MoSc3Zn4Ag8F28 (Pm, monoclinic), (010) slab
functional: DFT (r2SCAN)
surface energy per unit area: 0.56 J m⁻²

CuLaLiGe2 (I-4m2, tetragonal)
functional: DFT (r2SCAN)
V/N: 18.7 Å³ per atom

Cr3FeZn2O8 (R-3m, rhombohedral), neutral vacancy on the oxygen sublattice, oxygen chemical potential at its upper limit
functional: DFT (r2SCAN)
ΔE_f: 5.04 eV

Ti5Si3B (P6_3/mcm, hexagonal), (11-20) slab
functional: DFT (r2SCAN)
workfunction: 4.46 eV

SnAgY (P6_3mc, hexagonal)
functional: r²SCAN+rVV10
elastic shear modulus: 48 GPa
Young's modulus (Y): 120 GPa

Ni2CaGe2 (I4/mmm, tetragonal)
functional: DFT (r2SCAN)
bulk modulus B: 97 GPa

AlScCO (R-3m, rhombohedral), (01-12) slab
functional: band alignment in G0W0 (on r²SCAN's bands)
ionisation potential of the most stable crystal face from one-shot GW: 4.03 eV
electron affinity χ of the lowest-energy surface from G_0W_0: 2.50 eV

La3Al5O12 (Ia-3d), interstitial O
functional: the study of a defect (r²SCAN, against HSE06's band edges)
defect formation energy for a midgap Fermi level, minimized over the allowed atomic chemical potentials: 2.85 eV
midgap interstitial formation energy E_form relative to the elemental phase: 1.75 eV

Pd9Ba2Sb3 (C2/c, monoclinic), aluminum interstitial defect
functional: DFT (r2SCAN)
remark: with the framework broken
binding energy E_b of one inserted Al atom: 0.56 eV

scheelite-type MoBaO4
functional: r²SCAN, of the electrons alone, at long wavelengths
Δn: 0.007
refractive index: 1.837

NbTi15N8 (Imm2, orthorhombic)
functional: DFT (r2SCAN)
V/N: 12.4 Å³ per atom

MoK3Cl6 (P2_1/c, monoclinic), (11-1) slab
functional: r²SCAN+U+rVV10
surface energy per unit area: 0.26 J m⁻²

NbCuN2 (R-3m, rhombohedral), face: (0 1 2), atoms: as cut
functional: a search for surface states (r²SCAN)
calculated part of the energy gap E_g taken up by surface states: 0.17 eV
calculated extension of filled surface states into the gap from the valence band edge: 0.17 eV
calculated in-gap extent of unoccupied surface states below the bulk CBM: 0.00 eV

ordered Mg0.25Cd0.75Se (P-43m, cubic)
functional: derived from a search for surface states (r²SCAN+rVV10)
fraction of the bulk semilocal band gap retained at the surface: 95 %

InGaTe (I41md)
functional: hybrid DFT (HSE06)
calculated band gap E_g: 0.00 eV

NiMn2 (Pnma, orthorhombic)
functional: r²SCAN+rVV10
maximum on-site magnetic moment: 3.52 μ_B
spontaneous magnetization: 0.00 T
unsigned degree of spin polarisation at E_F: 0.00 %
energy of the lowest non-ferromagnetic order relative to the ferromagnetic state: -99 meV per magnetic atom

Nb3SeS3 (P2_1/m, monoclinic)
functional: DFT (r2SCAN)
bulk modulus B: 90 GPa

GeSiS4 (I-4), B on Si's site
functional: derived from HSE06, and from the study of a defect (r²SCAN, against HSE06's band edges)
impurity acceptor level depth, measured from the closest band edge: 1.00 eV

FeAl (P4/mmm), (101) surface
functional: DFT (r2SCAN)
remark: on (101), O next to Al, H to Al and Fe
r2SCAN E_act for surface dissociation of H2O (gas-phase initial state): 0.20 eV
r2SCAN H2O* dissociation barrier: 0.54 eV
transition-state energy E_TS for dissociative adsorption of H2O (r²SCAN): 0.202 eV

Rh4NaAs12 (Im-3, cubic)
functional: DFT (PBEsol)
net magnetization: 0.00 μ_B/atom

Ni7Mn (Fm-3m, cubic)
functional: DFT (r2SCAN)
elastic shear modulus: 104 GPa
Young's modulus (Y): 266 GPa

NbHfC2 (R-3m, rhombohedral)
functional: DFT (r2SCAN)
ΔE_f: -0.88 eV per atom

InAgGeS4 (I-4, tetragonal)
functional: r²SCAN+rVV10
ΔE_f: -0.50 eV per atom

W16N (P4/mmm, tetragonal), NM calculation
functional: DFT (r2SCAN)
ΔE_f: 0.09 eV per atom

GaTh2 (I4/mcm, tetragonal)
functional: r²SCAN+rVV10
net magnetization: 0.00 μ_B/atom

IrMnO4 (I4_1md, tetragonal)
functional: r²SCAN+rVV10
maximum on-site magnetic moment: 2.42 μ_B
spontaneous magnetization: 0.00 T
energy of the lowest non-ferromagnetic order relative to the ferromagnetic state: -32 meV per magnetic atom

I-Cu2MoS4 (I-42m)
functional: hybrid DFT (HSE06)
calculated direct band gap: 2.28 eV
calculated band gap with SOC: 1.91 eV

Ru6Nb5Li (Immm, orthorhombic)
functional: DFT (r2SCAN)
calculated density: 9.80 g/cm^3
signed distance to the hull of all other phases (positive above): 29 meV atom⁻¹
E_coh: 6.25 eV per atom
electronic density of states at the Fermi level N(E_F): 0.54 per eV per atom

Sn2InAgBa (I4mm, tetragonal)
functional: DFT (r2SCAN)
ΔE_f: -0.46 eV per atom

ordered Hg0.75Zn0.25S (P-43m, cubic), sulfur self-interstitial
functional: the study of a defect (r²SCAN+rVV10, against HSE06's band edges)
defect formation energy for a midgap Fermi level, minimized over the allowed atomic chemical potentials: 1.36 eV
midgap interstitial formation energy E_form relative to the elemental phase: 1.36 eV

ScSnH (P-6m2)
functional: DFT (r2SCAN)
elastic shear modulus: 52 GPa
Young's modulus (Y): 128 GPa

GaCo2Fe8 (C2/m, monoclinic), neutral vacancy on the iron sublattice, iron chemical potential at its upper limit
functional: DFT (r2SCAN)
ΔE_f: 1.59 eV